Computed values

With r2SCAN meta-GGA, we obtain for AlB$_{2}$N$_{2}$P (space group I$\bar{4}$m2, #119) (uniaxial ε_[100] = -3.6%, ε$_{⊥}$ = 0) a calculated lowest direct bandgap of 1.019 eV.
Calculations on HfZrNb2N4 (space group I-4m2) with GGA-PBEsol yield a density of states within about 0.2 eV of the Fermi energy of 0.416 states/eV per atom, a shear modulus (VRH average) of 144.3 GPa, an isotropic Young's modulus in the Voigt–Reuss–Hill (VRH) scheme of 373.6 GPa, an elastic constant C$_{11}$ of 657.9 GPa, an elastic constant C$_{12}$ of 124.3 GPa and an elastic constant C$_{13}$ of 121.1 GPa.
Calculations on Pt$_{2}$Al$_{3}$ intermetallic (space group P$\bar{3}$m1, #164) (uniaxial ε_[0001] = +1%, ε$_{⊥}$ = 0) with r2SCAN meta-GGA yield a calculated E$_{g}$ of 0.00 eV.
Calculations on cubic perovskite CaCsF$_{3}$ (space group Pm$\bar{3}$m, #221) (P = 6 GPa) with GW (G0W0 from PBE) yield a calculated lowest direct bandgap of 11.05 eV.
Calculations on the sodium lithium cobalt oxide NaLi$_{2}$Co$_{3}$O$_{6}$ (space group C2/m, #12) with GGA-PBE yield a formation energy of -1.39 eV atom⁻¹.
With GLLB-SC, we obtain for HfSiC$_{2}$ (space group R3m, #160) (remark: doubtful) an average electron effective mass of 0.51 m0.
With GGA-PBE, we obtain for the lanthanum ruthenium silicide LaRu$_{2}$Si$_{2}$ (space group I4/mmm, #139) a mean atomic volume of 18.1 A^3/atom.
With HSE06@PBE, we obtain for NaSbF6 (space group Fm-3m) (+3% uniaxial strain along [111], other dimensions held) a calculated E$_{g}$ of 7.66 eV.
With GGA-PBEsol, we obtain for NbW intermetallic (space group Pm$\bar{3}$m, #221) a formation energy of -0.04 eV atom⁻¹.
With GGA-PBEsol, we obtain for TaSiC2 (space group R-3m) a density of states within about 0.2 eV of the Fermi energy of 0.258 states/eV per atom, a ⟨v$_{F}$⟩ of 6.712 10⁵ m/s, a shear modulus (VRH average) of 182.4 GPa, an isotropic Young's modulus in the Voigt–Reuss–Hill (VRH) scheme of 452.9 GPa, an elastic constant C$_{11}$ of 598.9 GPa and an elastic constant C$_{12}$ of 171.1 GPa.
With r2SCAN meta-GGA, we obtain for Al (uniaxial [001] strain of -2%) a ρ$_{ph}$(300 K) in the ab plane of 2.028 uOhm cm, a phonon resistivity ρ$_{ph}$ parallel to c at room temperature of 2.029 uOhm cm, an e-ph coupling constant of 0.363 and a conduction-electron mean free path at room temperature of 28.49 nm. In the lab, unstrained Al (Fm-3m) shows a resistivity of 2.655 μΩ cm (293 K, 99.996% purity), a resistivity of 2.655 μΩ cm (293 K, 99.96% pure) and an electron–phonon coupling constant of 0.38 (by McMillan's formula).
With GGA-PBE, we obtain for Al$_{2}$GaP$_{2}$As (space group I$\bar{4}$m2, #119) a formation energy of -0.50 eV atom⁻¹.